Calculated properties

lithium calcium arsenide (LiCaAs) (P-6m2)
functional: r²SCAN
E<sub>f</sub>: -1.08 eV per atom

BaCaAu<sub>2</sub>Ag<sub>2</sub> intermetallic (P-3m1)
functional: r2SCAN+SOC
E<sub>f</sub>: -0.57 eV per atom